Within r2SCAN, copper iodide (CuI) in F-43m, cubic (in tension along [110], other stresses relaxed) (remark: past the first instability in r2SCAN) is found to have a stored elastic energy at 17.5% elongation of 82.7 meV/atom, a stored elastic energy at 20% elongation of 100.6 meV/atom, a stored elastic energy at 22.5% elongation of 118.1 meV/atom and a stored elastic energy at 25% elongation of 135.0 meV/atom. An ordered substitutional alloy with Hf occupying 1/16 of the Cu sites in copper (Cu) in Fm-3m, cubic (neutral Cu15Hf cell of symmetry Im-3m, in tension along [110], other stresses relaxed) was studied in r2SCAN, where its stored elastic energy at 1% elongation equals 0.4 meV/atom, its stored elastic energy at 2.5% elongation equals 2.5 meV/atom, its stored elastic energy at 3.8% elongation equals 5.2 meV/atom, its stored elastic energy at 4.4% elongation equals 6.7 meV/atom, its stored elastic energy at 5% elongation equals 8.3 meV/atom and its stored elastic energy at 5.5% elongation equals 9.6 meV/atom. ruthenium(IV) oxide (RuO<sub>2</sub>) in P4<sub>2</sub>/mnm, tetragonal (rutile-type structure, in tension along [100], other stresses relaxed) was studied in r2SCAN (remark: run without spin, though a magnetic state lies lower at the highest stress), where its stored elastic energy at 15% elongation equals 102.8 meV/atom. Within r2SCAN, an ordered substitutional alloy with S occupying 1/8 of the N sites in titanium nitride (TiN) in Fm-3m, cubic (neutral Ti8N7S cell of symmetry Fm-3m, in tension along [100], other stresses relaxed) is found to have a stored elastic energy at 15% elongation of 201.1 meV/atom, a stored elastic energy at 17.5% elongation of 245.8 meV/atom and a stored elastic energy at 20% elongation of 289.8 meV/atom. SiO2 in P41212 (α-cristobalite structure, in shear on (010) along [100], other stresses relaxed) was studied in r2SCAN, where its energy increase ΔE relative to the unsheared crystal at 21% shear strain equals 53.2 meV/atom, its energy increase ΔE relative to the unsheared crystal at 24.5% shear strain equals 72.0 meV/atom, its energy increase ΔE relative to the unsheared crystal at 28% shear strain equals 93.5 meV/atom, its energy increase ΔE relative to the unsheared crystal at 31.5% shear strain equals 117.8 meV/atom, its energy increase ΔE relative to the unsheared crystal at 35% shear strain equals 144.9 meV/atom and its energy increase ΔE relative to the unsheared crystal at 38.5% shear strain equals 175.6 meV/atom. Sn in I41/amd (white-tin-type structure, in shear on (010) along [100], other stresses relaxed) was studied in r2SCAN, where its energy increase ΔE relative to the unsheared crystal at 1.4% shear strain equals 0.5 meV/atom, its energy increase ΔE relative to the unsheared crystal at 3.5% shear strain equals 3.2 meV/atom, its energy increase ΔE relative to the unsheared crystal at 7% shear strain equals 12.5 meV/atom, its energy increase ΔE relative to the unsheared crystal at 10.5% shear strain equals 26.9 meV/atom, its energy increase ΔE relative to the unsheared crystal at 12.2% shear strain equals 35.5 meV/atom and its energy increase ΔE relative to the unsheared crystal at 14% shear strain equals 44.7 meV/atom. TiAl in P4/mmm (L10 structure, in compression along [001], other stresses relaxed) was studied in r2SCAN (remark: past the first instability in r2SCAN), where its elastic strain energy per atom under a compressive strain of 12% equals 73.1 meV/atom and its elastic strain energy per atom under a compressive strain of 14% equals 94.7 meV/atom. Within r2SCAN, an ordered substitutional alloy with Au occupying 1/16 of the W sites in tungsten (W) in Im-3m, cubic (neutral W15Au cell of symmetry Pm-3m, in tension along [100], other stresses relaxed) is found to have a stored elastic energy at 15% elongation of 227.7 meV/atom, a stored elastic energy at 16.3% elongation of 254.9 meV/atom, a stored elastic energy at 17.5% elongation of 278.2 meV/atom, a stored elastic energy at 18.1% elongation of 290.2 meV/atom, a stored elastic energy at 18.8% elongation of 301.9 meV/atom and a stored elastic energy at 20% elongation of 322.6 meV/atom.